Ruddlesden-Popper strontium orthotitanate (I4/mmm), (110)-plane biaxial strain: -2% by LAK (remark: doubtful) -> average electron effective mass 0.69 mₑ
CaPbHf2O6 (P4/mmm), on the lattice of CaPbTi2O6 by PBE -> average electron effective mass 0.67 mₑ
CsFeS2 (Immm), +0.5% uniaxial strain parallel to [010] by r²SCAN+rVV10 (remark: doubtful) -> average electron effective mass 4.65 mₑ
Na2YTe2F (Cmmm) by PBEsol -> average electron effective mass 0.33 mₑ
niobium oxytrichloride (P42/mnm), at a pressure of 1.5 GPa by r²SCAN+D3(BJ) -> average electron effective mass 1.05 mₑ
ordered Sn0.1Si0.9 (Imm2) by mBJ (remark: doubtful) -> average electron effective mass 0.28 mₑ
yttrium orthoaluminate (C2/m) by r²SCAN+rVV10 -> average electron effective mass 3.04 mₑ
Sr3SnTi2O9 (P4/mmm) by PBE -> average electron effective mass 0.65 mₑ
MgCdHgTe3 (P3m1) by PBEsol+D3(BJ) -> average electron effective mass 0.04 mₑ
GeBiSbTe4, 2D sheet, uniaxial ε = -1.5% along the shortest lattice translation by LDA -> average electron effective mass 0.11 mₑ
PbCaO2 (Pmma) by PBE+D3 -> average electron effective mass 0.26 mₑ
defect chalcopyrite cadmium gallium telluride, +2% (100) biaxial strain, out-of-plane dimension fixed by PBEsol -> average electron effective mass 0.10 mₑ
YIn4N5 (I4/m), (001)-plane biaxial strain: +0.75% by LDA -> average electron effective mass 0.10 mₑ
In2AlN3 (Cmc21) by PW91 -> average electron effective mass 0.12 mₑ
ordered W0.5Mo0.5Se1.75Te0.25 (P3m1), +3% (0001) biaxial strain, out-of-plane dimension fixed by GFN1-xTB (tight binding) -> average electron effective mass 1.04 mₑ
MgPb4S3Se2 (Cm) by PBEsol -> average electron effective mass 0.22 mₑ
K2SbNbO6 (Pm), [100], [010] shear strain component = +3% by PBEsol (remark: doubtful: it relaxed to a cell whose proportions differ from the given one's by over 8%) -> average electron effective mass 0.25 mₑ
Sb2S2Te (I41md) by PBE (remark: doubtful: it relaxed to a cell whose proportions differ from the given one's by over 8%) -> average electron effective mass 2.33 mₑ
ordered Ta0.75Nb0.25NO (Cm), (001)-plane biaxial strain: +1% by PBEsol -> average electron effective mass 1.20 mₑ
HgZn3S2Se2 (Pmm2) by LDA -> average electron effective mass 0.07 mₑ
ordered Bi2Te1.5Se1.5, 2D sheet, strained +0.75% along both in-plane axes by RPBE -> average electron effective mass 0.10 mₑ
ordered GaTe0.5Se0.5, 2D sheet by r²SCAN+D3(BJ) -> average electron effective mass 0.17 mₑ
Zn2SSe (Cm) by PBEsol -> average electron effective mass 0.13 mₑ
Sc3InN4 (C2/m), +0.8% biaxial strain in the (100) plane by PBE -> average electron effective mass 0.48 mₑ
ordered Rb0.5K0.5H2N (Pm), -0.75% uniaxial strain parallel to [100] by r2SCAN -> average electron effective mass 0.44 mₑ
2H-CuGaO2 (P63/mmc), -1.5% biaxial strain in the (0001) plane by PBEsol -> average electron effective mass 0.44 mₑ
In2GaAlS6 (Cm), +3% biaxial strain in the (010) plane by PBEsol -> average electron effective mass 0.52 mₑ
HfSnGe2O8 (Cmm2), (010)-plane biaxial strain: +1.2% by mBJ -> average electron effective mass 0.34 mₑ
InGaO3 (R32), (0001)-plane biaxial strain: -1.2% by RPBE -> average electron effective mass 0.15 mₑ
LiAu7O4 (C2/m) by PBEsol -> average electron effective mass 2.00 mₑ
Sn3N4 (P31c) by PBE -> average electron effective mass 0.10 mₑ
YGaN2 (R-3m) by TPSS -> average electron effective mass 0.41 mₑ